At the HSE06 hybrid DFT level, the point defect Ag(Ir) (next to 4 Ir and 8 Ta) in Ir4WTa3 in Pmmm (on 1 of 16 sublattice sites) shows a density of states within about 0.4 eV of the Fermi level of 0.455 states/eV per atom.
At the SevenNet-0 (machine-learned potential) level, Mn2TaGe in P4/mmm (remark: doubtful: it relaxed to a cell whose proportions differ from the given one's by over 8%) shows a shear modulus (Hill average) of 46.54 GPa, a Young's modulus (Hill average) of 129.4 GPa, an elastic constant C11 of 226.6 GPa, an elastic constant C12 of 186.7 GPa, an elastic constant C13 of 181.7 GPa and an elastic constant C33 of 219.1 GPa.
According to HSE06 hybrid DFT, the (010) surface plane of LaN2 in C2/c (d_slab = 4.1 Å) has a computed band gap of 0.00 eV.
According to HISS+SOC, the (100) surface plane of Al2Sc2La in P4/mbm (d_slab = 12.8 Å) (remark: doubtful: it includes the strain energy of another functional's geometry) has a surface energy of 1.43 J/m².
According to TM, the (11-20) surface of ZrNb3Al2C2 in P3m1 (7.8 Å film) has a work function of 3.36 eV.
According to r2SCAN meta-GGA, CuSbS in Pnma has a lattice constant a of 11.96 Å, a lattice constant b of 3.999 Å and a lattice constant c of 5.646 Å.
According to PET-OMAD-S (machine-learned potential), Pd5Sc4Y in P4/mmm has a shear modulus (Hill average) of 35.35 GPa, a Young's modulus (Hill average) of 95.59 GPa, an elastic constant C11 of 141.2 GPa, an elastic constant C12 of 90.72 GPa, an elastic constant C13 of 88.95 GPa and an elastic constant C33 of 150.6 GPa.
According to r²SCAN-L, La substituting for Sr in SrCuBi in P4/nmm (1 in 8) has a density of states within about 0.4 eV of the Fermi level of 0.207 states/eV per atom.